First-principles data

Au substituting for Nb in AlB2-type NbB2 (space group P6/mmm) (1 in 8) was studied in HSE03, where its density of states within about 0.4 eV of the Fermi level equals 0.273 states/eV per atom.

Within HSE06, AgGa2Al3(0 1 0) surface (space group #12) (film thickness 13.0 Å) is found to have a calculated band gap of 0.0 eV.

Neutral interstitial Ga in La2Cu4Zn3Ga (space group #115) (simulation box of 30 atoms) was studied in PBEsol, where its density of states within about 0.4 eV of the Fermi level equals 0.565 states/eV per atom.

Within WC, HfZr3Si8 (space group #8) (remark: doubtful: it includes the strain energy of another functional's geometry) is found to have an energy of mixing from HfSi2 and ZrSi2 in the Cmcm structure of -0.658 meV/atom.

NpPd2Ge2 (space group #139) was studied in r2SCAN, where its density of states within about 0.2 eV of the Fermi level equals 0.772 states/eV per atom, its spin polarisation near the Fermi level equals 8.31 % and its largest spin moment on one atom equals 3.833 μB.

TiRu5Si4 (space group P4/mmm) was studied in r²SCAN+D3(BJ)-ATM (remark: doubtful: it includes the strain energy of another functional's geometry), where its formation energy equals -0.7 eV per atom.

Within r2SCAN, neutral interstitial Sc in Sc7NiI12 (space group #148) (simulation box of 40 atoms) is found to have a net spin moment of the cell of 3 μB and a largest spin moment on one atom of 0.618 μB.

Within HSE06, Ge substituting for Al (11-fold site) in CrPt2Al4 (space group C2/m) (1 in 24) is found to have a substitution energy of 1.3 eV.

Within PBEsol, VRu3Ge2(1 0 1) surface (space group #123) (film thickness 5.7 Å) is found to have a work function of 4.5 eV.

Within r2SCAN, cesium calcium bromide(1 1 0) surface (space group #63) (film thickness 12.4 Å) is found to have an ionization energy of 6.6 eV.

Within r²SCAN+SOC, CaFeO2 (space group #123) is found to have a magnetic moment of 1.0 μB per atom.

Cl substituting for Se in Pd3Se4 (space group I41/amd) (1 in 16) was studied in r2SCAN, where its substitution energy equals -0.1 eV.

Within HISS, tricalcium aluminate (space group #139) is found to have a calculated band gap of 5.1 eV.

A Pd substitutional on Co in CoNiSi4 (space group #59) (1 in every 4 substituted) was studied in r2SCAN (remark: doubtful), where its substitution energy equals 1.0 eV.

Cd3ZnTeSe3 (space group Cm) was studied in optB88-vdW (remark: doubtful: it includes the strain energy of another functional's geometry), where its formation energy equals -0.5 eV per atom.

ReGa3(1 0 0) surface (space group #136) (film thickness 6.5 Å) was studied in r2SCAN (remark: doubtful: it includes the strain energy of another functional's geometry), where its surface energy equals 1.8 J/m².